C15 GdMn2 / r²SCAN+rVV10 / formation energy: 0.0 eV/atom
CoNi5Ir [Cmcm] / r²SCAN / formation energy: 0.0 eV/atom
C15 LuRh2 [Fd-3m] / r²SCAN / formation energy: -0.8 eV/atom
Y2FeGe6 [Amm2] / r²SCAN / formation energy: -0.4 eV/atom
Ce2Co5B2 [R-3m] / GGA-PBE / formation energy: -0.4 eV/atom
Zr3N3SCl [R-3m] / r²SCAN+rVV10 / formation energy: -2.1 eV/atom
YHf2NbO8 [P1] / r²SCAN / formation energy: -3.6 eV/atom
ZnNi4O5 [R3m] / r²SCAN+U / formation energy: -1.3 eV/atom
calcium nitride fluoride (Ca2NF) [Fd-3m] / r²SCAN / formation energy: -2.3 eV/atom
CaCu2O2 [I-42d] / r²SCAN / formation energy: -1.5 eV/atom
Li5AgBi2 [P-4m2] / GGA-PBE / formation energy: -0.5 eV/atom
aluminium antimonate (AlSbO4) [Cmmm] / GGA-PBE / formation energy: -2.0 eV/atom